Computed values

r2SCAN meta-GGA predicts that AlDyZn in P6₃/mmc has a resistivity times mean free path along worst axis of 17.6 ×10⁻¹⁶ Ω m².
r2SCAN meta-GGA predicts that ZrPt9Ga2 in P4/mmm has a resistivity times mean free path along worst axis of 17.5 ×10⁻¹⁶ Ω m².
r2SCAN meta-GGA predicts that V5Mo2Ir in I4/mmm has a resistivity times mean free path along worst axis of 11.8 ×10⁻¹⁶ Ω m².
r2SCAN meta-GGA predicts that Ti5Mn2Ga in I4/mmm has a resistivity times mean free path along worst axis of 27.8 ×10⁻¹⁶ Ω m² and a spin polarisation of current of 9 %.
r2SCAN meta-GGA predicts that AuLa₂Ru in Amm2 has a resistivity times mean free path along worst axis of 22.0 ×10⁻¹⁶ Ω m².
r2SCAN meta-GGA gives SmPtGe2 in Immm a resistivity times mean free path along worst axis of 43.1 ×10⁻¹⁶ Ω m².
r2SCAN meta-GGA predicts that AuN₃Zr₄ in P6₃/mmc has a resistivity times mean free path along worst axis of 32.3 ×10⁻¹⁶ Ω m².
r2SCAN meta-GGA predicts that Ag₂Ba₅Ga in I4/mcm has a resistivity times mean free path along worst axis of 60.5 ×10⁻¹⁶ Ω m² and a spin polarisation of current of -10 %.
r2SCAN meta-GGA gives SrInGe in C2/m a resistivity times mean free path along worst axis of 81.5 ×10⁻¹⁶ Ω m².
r2SCAN meta-GGA predicts that Ag₃La₄Ru₂ in C2/c has a resistivity times mean free path along worst axis of 41.1 ×10⁻¹⁶ Ω m².
r2SCAN meta-GGA gives Ag₄AlSn in P4/mmm a resistivity times mean free path along worst axis of 22.4 ×10⁻¹⁶ Ω m².
r2SCAN meta-GGA gives Ca₃Ga₂Sn₂ in Immm a resistivity times mean free path along worst axis of 147 ×10⁻¹⁶ Ω m².